the aqueous conversion of [CrF(H2O)5]⁺ (octahedral, quintet) to [CrF(H2O)4]⁺ (square pyramidal, quintet), balanced by liquid water by ωB97M-V/SMD//B3LYP-D4 with no outer waters (remark: not checked against measurements) → standard Gibbs energy change (ΔG°, 25 °C) -3.2 kJ mol⁻¹
aqueous conversion of [Ga(C2H8N2)2(H2O)2]³⁺ (octahedral, singlet, ligand bound by 4 amine N) to [Ga(C2H8N2)(C2H9N2)(OH)(H2O)]³⁺ (trigonal bipyramidal, singlet, ligand bound by 3 amine N, protonated at amine N), balanced by liquid water; ligand, in any protonation state: ethylenediamine by r2SCAN-D4/SMD//B3LYP-D4 with no outer waters (remark: not checked against measurements) → standard Gibbs energy change (ΔG°, 25 °C) 18.3 kJ mol⁻¹
the aqueous conversion of [RuO(OH)4] (distorted square pyramidal, singlet) to [RuO2(OH)2(H2O)] (trigonal bipyramidal, triplet), balanced by liquid water by r2SCAN-D4/SMD//B3LYP-D4 with no outer waters (remark: not checked against measurements) → standard Gibbs energy change (ΔG°, 25 °C) 25.8 kJ mol⁻¹
aqueous conversion of [Al(C2H3O2)2(H2O)4]⁺ (octahedral, singlet, ligand bound by 2 carboxyl O) to [Al(C2H3O2)2(H2O)3]⁺ (octahedral, singlet, ligand bound by 3 carboxyl O), balanced by liquid water; ligand, in any protonation state: acetate by ωB97M-V/SMD//B3LYP-D4 with no outer waters (remark: not checked against measurements) → standard Gibbs energy change (ΔG°, 25 °C) 6.0 kJ mol⁻¹
the aqueous conversion of [Cu(C2H7NO)(H2O)4]²⁺ (octahedral, doublet, ligand bound by 1 alcohol OH and 1 amine N, protonated at coordinated alcohol O) to [Cu(C2H7NO)(H2O)4]²⁺ (square pyramidal, doublet, ligand bound by 1 amine N, protonated at alcohol O), ligand, in any protonation state: ethanolamine by r2SCAN-D4/SMD//B3LYP-D4 with no outer waters (remark: not checked against measurements) → standard Gibbs energy change (ΔG°, 25 °C) 25.3 kJ mol⁻¹
aqueous conversion of [Cu(C2H8N2)(H2O)]⁺ (distorted trigonal planar, singlet, ligand bound by 2 amine N) to [Cu(C2H8N2)(H2O)2]⁺ (T-shaped, singlet, ligand bound by 1 amine N), balanced by liquid water; ligand, in any protonation state: ethylenediamine by r2SCAN-D4/SMD//B3LYP-D4 with no outer waters (remark: not checked against measurements) → standard Gibbs energy change (ΔG°, 25 °C) 19.6 kJ mol⁻¹
the aqueous conversion of [Co(C4H4O6)(H2O)3] (octahedral, quartet, ligand bound by 1 alcohol OH and 2 carboxyl O, protonated at alcohol O and coordinated alcohol O) to [Co(C4H4O6)(H2O)4] (octahedral, quartet, ligand bound by 2 carboxyl O, protonated at alcohol O ×2), balanced by liquid water; ligand, in any protonation state: L-tartrate by PBE0-D3(BJ)/SMD//B3LYP-D4 with no outer waters (remark: not checked against measurements) → standard Gibbs energy change (ΔG°, 25 °C) 8.5 kJ mol⁻¹
aqueous conversion of [Cu(C3H4N2)2]⁺ (linear, singlet, ligand bound by 2 ring N, protonated at ring N ×2) to [Cu(C3H4N2)2(H2O)]⁺ (T-shaped, singlet, ligand bound by 2 ring N, protonated at ring N ×2), balanced by liquid water; ligand, in any protonation state: pyrazole by ωB97M-V/SMD//B3LYP-D4 with no outer waters (remark: not checked against measurements) → standard Gibbs energy change (ΔG°, 25 °C) 9.3 kJ mol⁻¹
aqueous conversion of [WO(OH)5]²⁻ (octahedral, doublet) to [WO2(OH)3]²⁻ (trigonal bipyramidal, doublet), stoichiometry completed with H₂O(l) by ωB97M-V/SMD//B3LYP-D4 with no outer waters (remark: not checked against measurements) → standard Gibbs energy change (ΔG°, 25 °C) 17.9 kJ mol⁻¹
aqueous conversion of [InF2(H2O)4]⁺ (octahedral, singlet) to [InF2(H2O)5]⁺ (pentagonal bipyramidal, singlet), stoichiometry completed with H₂O(l) by ωB97M-V/SMD//B3LYP-D4 with 12 explicit outer waters and a learned potential's vibrations (remark: not checked against measurements; unsure by about 10 kJ/mol) → standard Gibbs energy change (ΔG°, 25 °C) 25.0 kJ mol⁻¹
aqueous conversion of [SnCl(H2O)3]⁺ (seesaw, singlet) to [SnCl(H2O)2]⁺ (trigonal pyramidal, singlet), stoichiometry completed with H₂O(l) by r2SCAN-D4/SMD//B3LYP-D4 with no outer waters (remark: not checked against measurements) → standard Gibbs energy change (ΔG°, 25 °C) 7.7 kJ mol⁻¹
aqueous conversion of [Sc(OH)(H2O)5]²⁺ (octahedral, singlet) to [Sc(OH)(H2O)6]²⁺ (pentagonal bipyramidal, singlet), stoichiometry completed with H₂O(l) by LC-ωPBE-D3(BJ)/SMD//B3LYP-D4 with no outer waters (remark: not checked against measurements) → standard Gibbs energy change (ΔG°, 25 °C) 14.1 kJ mol⁻¹
the aqueous conversion of [Ge(C2H4NO2)(OH)3(H2O)] (distorted octahedral, singlet, ligand bound by 1 amine N and 1 carboxyl O) to [Ge(C2H4NO2)(OH)3] (trigonal bipyramidal, singlet, ligand bound by 1 amine N and 1 carboxyl O), balanced by liquid water; ligand, in any protonation state: glycinate by LC-ωPBE-D3(BJ)/SMD//B3LYP-D4 with no outer waters (remark: not checked against measurements) → standard Gibbs energy change (ΔG°, 25 °C) -17.7 kJ mol⁻¹
the aqueous conversion of [Mg(NH3)(H2O)5]²⁺ (octahedral, singlet) to [Mg(NH3)(H2O)4]²⁺ (trigonal bipyramidal, singlet), balanced by liquid water by ωB97M-V/SMD//B3LYP-D4 with no outer waters (remark: not checked against measurements) → standard Gibbs energy change (ΔG°, 25 °C) 16.7 kJ mol⁻¹
aqueous conversion of [Ce(NH3)(OH)(H2O)7]³⁺ (capped square antiprismatic, singlet) to [Ce(NH3)(OH)(H2O)6]³⁺ (square antiprismatic, singlet), stoichiometry completed with H₂O(l) by r2SCAN-D4/SMD//B3LYP-D4 with no outer waters (remark: not checked against measurements) → standard Gibbs energy change (ΔG°, 25 °C) -7.7 kJ mol⁻¹
aqueous conversion of [Cu(C6H4NO2)(H2O)4]⁺ (octahedral, doublet, ligand bound by 1 carboxyl O and 1 ring N) to [Cu(C6H4NO2)(H2O)2]⁺ (square planar, doublet, ligand bound by 1 carboxyl O and 1 ring N), balanced by liquid water; ligand, in any protonation state: picolinate by ωB97M-V/SMD//B3LYP-D4 with no outer waters (remark: not checked against measurements) → standard Gibbs energy change (ΔG°, 25 °C) 12.0 kJ mol⁻¹